Computed values

compound & symmetry & case & method & remark & result \\
\hline
layer of Ta adatoms on the Si-terminated (10$\bar{1}$2) surface of TaSi$_2$ & - & 1.53 nm² of surface per periodic cell & rev-vdW-DF2 & lies above a mixture of thinner and denser layers in rev-vdW-DF2 & φ (coverage 2.0 nm⁻²) 4.20 eV; mean atoms-in-molecules (Bader) net charge per adsorbate at 2.0 per square nanometre 0.65 e \\
Ru & P6$_3$/mmc, hexagonal & free-standing (11$\bar{2}$0) nanofilm (thickness 1.22 nm), 9-layer slab & RPBE on rescaled r2SCAN geometries & this method missed its lab check on elements' work functions & workfunction ϕ 4.21 eV \\
Ni/Si-terminated NiSi(010) surface with an adsorbed NO layer (lattice constants b < a < c) & - & 1.16 nm² of surface per periodic cell & rev-vdW-DF2 & the surface itself rearranges; at best metastable in rev-vdW-DF2; a forced packing, past saturation & φ (coverage 14.7 nm⁻²) 6.31 eV; mean atoms-in-molecules (Bader) net charge per adsorbate at 14.7 per square nanometre -0.76 e \\
pseudomorphic Pd on Au(100) & - & 1 monolayer & r2SCAN+rVV10 & - & electronic work function (EWF) 5.05 eV; nearest-neighbour distance between first-layer atoms and substrate Au atoms 2.78 Å; net Bader charge per atom of the first layer 0.00 e; unsigned Hirshfeld spin moment per atom in the outermost layer 0.00 μ_B; d-band centre of the outermost atomic layer, referenced to the Fermi energy -1.43 eV \\
Si-terminated hexagonal MoSi$_2$(10$\bar{1}$1) with an adsorbed layer of CH$_3$C & - & 1.07 nm² of surface per periodic cell & rev-vdW-DF2 & - & φ (coverage 5.6 nm⁻²) 4.10 eV; mean atoms-in-molecules (Bader) net charge per adsorbate at 5.6 per square nanometre -1.70 e; φ (coverage 6.6 nm⁻²) 4.04 eV; mean atoms-in-molecules (Bader) net charge per adsorbate at 6.6 per square nanometre -1.70 e \\
Zn/Ni(111) adlayer system with atomic Zn & - & 0.85 nm² of surface per periodic cell & rev-vdW-DF2 & - & φ (coverage 16.5 nm⁻²) 4.75 eV; mean atoms-in-molecules (Bader) net charge per adsorbate at 16.5 per square nanometre 0.09 e; φ (coverage 18.9 nm⁻²) 4.72 eV; mean atoms-in-molecules (Bader) net charge per adsorbate at 18.9 per square nanometre 0.08 e \\
pseudomorphic Nb on Ag(100) & - & 3 monolayers & r2SCAN+rVV10 & - & electronic work function (EWF) 4.66 eV; nearest-neighbour distance between first-layer atoms and substrate Ag atoms 2.97 Å; net Bader charge per atom of the first layer 0.30 e; unsigned Hirshfeld spin moment per atom in the outermost layer 0.00 μ_B; d-band centre of the outermost atomic layer, referenced to the Fermi energy 0.86 eV \\
pseudomorphic Ag on Hf(0001) & - & 1 monolayer & r2SCAN+rVV10 & the slab's magnetism may be an artefact & electronic work function (EWF) 3.46 eV; nearest-neighbour distance between first-layer atoms and substrate Hf atoms 2.91 Å; unsigned Hirshfeld spin moment per atom in the outermost layer 0.00 μ_B; d-band centre of the outermost atomic layer, referenced to the Fermi energy -4.82 eV \\
Rh on Nb(110) in pseudomorphic registry & - & 2-layer film & r2SCAN+rVV10 & - & electronic work function (EWF) 4.97 eV; nearest-neighbour distance between first-layer atoms and substrate Nb atoms 2.63 Å; net Bader charge per atom of the first layer -0.42 e; unsigned Hirshfeld spin moment per atom in the outermost layer 1.29 μ_B; d-band centre of the outermost atomic layer, referenced to the Fermi energy -1.61 eV \\
Nb on Ir(100) in pseudomorphic registry & - & 1 monolayer & r2SCAN+rVV10 & - & electronic work function (EWF) 4.86 eV; nearest-neighbour distance between first-layer atoms and substrate Ir atoms 2.79 Å; net Bader charge per atom of the first layer 0.53 e; unsigned Hirshfeld spin moment per atom in the outermost layer 0.00 μ_B; d-band centre of the outermost atomic layer, referenced to the Fermi energy 0.63 eV \\
an adlayer of Al(CH3) on Al/Ni-terminated NiAl(110) & - & 0.94 nm² cell & rev-vdW-DF2 & - & φ (coverage 7.5 nm⁻²) 4.16 eV; mean atoms-in-molecules (Bader) net charge per adsorbate at 7.5 per square nanometre 0.91 e; φ (coverage 8.5 nm⁻²) 4.17 eV; mean atoms-in-molecules (Bader) net charge per adsorbate at 8.5 per square nanometre 0.93 e; φ (coverage 9.6 nm⁻²) 4.21 eV; mean atoms-in-molecules (Bader) net charge per adsorbate at 9.6 per square nanometre 0.76 e \\
adlayer of acac on Sc/Si-terminated ScSi(010) (axes c < a < b) & - & 1.6 nm² cell, acac: acetylacetonate & rev-vdW-DF2 & the program warned about an electronic state & φ (coverage 3.8 nm⁻²) 2.81 eV; mean atoms-in-molecules (Bader) net charge per adsorbate at 3.8 per square nanometre -0.81 e \\
N-adsorbed Cu(111) (θ = 13.7 N/nm², initially adsorbate-free surface) & - & simulation cell with a 0.66 nm² cross-section parallel to the surface & RPBE//r2SCAN+rVV10 & a rebuilt layer, which a real surface needn't reach; r2SCAN+rVV10 missed its lab check on level shifts & electronic work function 4.75 eV; Φ(modified) − Φ(unmodified) 0.08 eV \\
pseudomorphic Al on monolayer WS2 & - & 1 monolayer & r2SCAN+rVV10 & - & electronic work function (EWF) 3.67 eV; nearest-neighbour distance between first-layer atoms and substrate S atoms 2.56 Å; net Bader charge per atom of the first layer 0.30 e; unsigned Hirshfeld spin moment per atom in the outermost layer 0.00 μ_B \\
Cp-covered Al/Ir-terminated IrAl(110) & - & 1.02 nm² of surface per periodic cell & rev-vdW-DF2 & - & φ (coverage 1.0 nm⁻²) 4.51 eV; mean atoms-in-molecules (Bader) net charge per adsorbate at 1.0 per square nanometre -0.38 e; φ (coverage 2.0 nm⁻²) 4.03 eV; mean atoms-in-molecules (Bader) net charge per adsorbate at 2.0 per square nanometre -0.83 e; φ (coverage 3.9 nm⁻²) 3.96 eV; mean atoms-in-molecules (Bader) net charge per adsorbate at 3.9 per square nanometre -0.46 e \\
Ni on Pd(111) in pseudomorphic registry & - & 1 monolayer & r2SCAN+rVV10 & the slab's magnetism may be an artefact & electronic work function (EWF) 5.15 eV; nearest-neighbour distance between first-layer atoms and substrate Pd atoms 2.55 Å; net Bader charge per atom of the first layer 0.15 e; unsigned Hirshfeld spin moment per atom in the outermost layer 0.94 μ_B; d-band centre of the outermost atomic layer, referenced to the Fermi energy -1.50 eV \\
pseudomorphic Ni on graphene & - & 2-layer film & r2SCAN+rVV10 & - & electronic work function (EWF) 5.37 eV; nearest-neighbour distance between first-layer atoms and substrate C atoms 3.07 Å; net Bader charge per atom of the first layer -0.01 e; unsigned Hirshfeld spin moment per atom in the outermost layer 0.80 μ_B; d-band centre of the outermost atomic layer, referenced to the Fermi energy -1.92 eV \\
an adlayer of CH on Si-terminated PtSi(011) (axes b < a < c) & - & 1.58 nm² cell & rev-vdW-DF2 & the surface itself rearranges & φ (coverage 7.6 nm⁻²) 4.24 eV; mean atoms-in-molecules (Bader) net charge per adsorbate at 7.6 per square nanometre -1.32 e; φ (coverage 8.2 nm⁻²) 4.21 eV; mean atoms-in-molecules (Bader) net charge per adsorbate at 8.2 per square nanometre -1.29 e; φ (coverage 10.1 nm⁻²) 4.00 eV; mean atoms-in-molecules (Bader) net charge per adsorbate at 10.1 per square nanometre -1.36 e \\
layer of CO adsorbed on the (001) face of beta-Mo$_2$N terminated by both molybdenum and nitrogen & - & 1.08 nm² of surface per periodic cell & rev-vdW-DF2 & - & φ (coverage 0.9 nm⁻²) 4.50 eV; mean atoms-in-molecules (Bader) net charge per adsorbate at 0.9 per square nanometre -1.09 e; φ (coverage 3.7 nm⁻²) 5.08 eV; mean atoms-in-molecules (Bader) net charge per adsorbate at 3.7 per square nanometre -1.15 e; φ (coverage 5.6 nm⁻²) 5.19 eV; mean atoms-in-molecules (Bader) net charge per adsorbate at 5.6 per square nanometre -1.21 e \\
free-standing monolayer 1H-NbS2 with two S vacancies, one in each face and as close as they can be & - & periodically repeated sheet, 46 atoms in the repeat unit & rev-vdW-DF2 & - & work function 6.10 eV \\
pseudomorphic Zn on Au(110) & - & 3 monolayers & r2SCAN+rVV10 & two layers have merged into one denser, buckled layer & electronic work function (EWF) 4.18 eV; nearest-neighbour distance between first-layer atoms and substrate Au atoms 2.58 Å; net Bader charge per atom of the first layer 0.39 e; unsigned Hirshfeld spin moment per atom in the outermost layer 0.00 μ_B \\
AlRu & Pm$\bar{3}$m, cubic & free-standing (100) nanofilm (thickness 0.75 nm), 5 atomic layers, Al-terminated on both sides, ordered F adlayer of 5.6 atoms/nm² on the top surface & RPBE on rescaled r2SCAN geometries & this method missed its lab check on elements' work functions & WF (avg. of top and bottom faces) 4.65 eV \\
AlTi & P4/mmm, tetragonal & free-standing (001) nanofilm (thickness 1.02 nm), slab of 5 atomic layers with two Al-terminated surfaces, Miller indices based on the 4-atom cell & r2SCAN & this method missed its lab check on elements' work functions & workfunction ϕ 4.09 eV \\
(2×1) O/Mo(110) surface (1/2 ML O in 3-fold hollows) with an additional 14.3 adsorbed Cl per nm² & - & simulation cell with a 1.12 nm² cross-section parallel to the surface & RPBE//r2SCAN+rVV10 & a rebuilt layer, which a real surface needn't reach; r2SCAN+rVV10 missed its lab check on level shifts & electronic work function 5.36 eV; Φ(modified) − Φ(unmodified) 0.46 eV \\